Calculated properties

Ni3Ti-type TiPd3 by r²SCAN, from the Fermi surface -> mean plasma frequency 2.39 eV
rutile VO2 in P42/mnm by r²SCAN, with independent particles -> film's extinction coefficient k at 365 nm 1.02, film's refractive index n at 365 nm 3.00